Calculated properties

Formula & Space group & Case & Functional & Remark & Result \\
\hline
wurtzite InAs & P63mc & electrons & r2SCAN+SOC & The undoped crystal's own electrons and holes change the coefficient by 10 μV/K or more up to 10¹⁸ per cm³ at 600 K and up to 10¹⁸ at 900 K, and the second set's often at heavier doping and lower temperature too. Those values hang on the gap, and on giving electrons and holes the same relaxation time. r2SCAN usually makes a gap too narrow. HSE06 gives these bands a gap of 0.36 eV & 300 K Seebeck coefficient when doped to 1e+18 carriers per cubic centimeter -74 μV K⁻¹; 300 K Seebeck coefficient when doped to 1e+19 carriers per cubic centimeter -32 μV K⁻¹ \\
BiInO3 & R3c, no. 161 & conduction-band electrons & HSE06+SOC & - & 300 K Seebeck coefficient when doped to 1e+18 carriers per cubic centimeter -623 μV K⁻¹; 300 K Seebeck coefficient when doped to 1e+19 carriers per cubic centimeter -425 μV K⁻¹; 300 K Seebeck coefficient when doped to 1e+20 carriers per cubic centimeter -234 μV K⁻¹; 300 K Seebeck coefficient when doped to 1e+21 carriers per cubic centimeter -91 μV K⁻¹ \\
NaBa4Bi3O12 & Im-3m, no. 229 & conduction-band electrons & r2SCAN+SOC & - & 300 K Seebeck coefficient when doped to 1e+18 carriers per cubic centimeter -351 μV K⁻¹; 300 K Seebeck coefficient when doped to 1e+19 carriers per cubic centimeter -167 μV K⁻¹; 300 K Seebeck coefficient when doped to 1e+20 carriers per cubic centimeter -48 μV K⁻¹ \\
Mg4V2O9 & P-3c1, no. 165 & conduction-band electrons & HSE06+SOC & The electrons are so heavy that they may hop rather than move in bands, which the calculation assumes & 300 K Seebeck coefficient when doped to 1e+18 carriers per cubic centimeter -766 μV K⁻¹; 300 K Seebeck coefficient when doped to 1e+19 carriers per cubic centimeter -568 μV K⁻¹; 300 K Seebeck coefficient when doped to 1e+20 carriers per cubic centimeter -370 μV K⁻¹; 300 K Seebeck coefficient when doped to 1e+21 carriers per cubic centimeter -176 μV K⁻¹ \\